bare Pnma-NiSi(010) (shortest cell edge along b), surface Ni atom (bonded to 4 Si, and to N of the adsorbate; 0.4 Å above the adsorbate-free surface's top heavy atom) beside intact adsorbed HfCp(NMe2)3, surface coverage 0.44 nm⁻² / PBEsol ΔSCF on r²SCAN+rVV10 geometries (remark: its lab check passed, but had no case like this; the thin slab distorts; the surface is metastable, as it has a lower form; its calibration, in a metal, may not carry over) / Ni 2p3/2 core-level binding energy relative to EF (calibrated against one experimental peak): 853.01 eV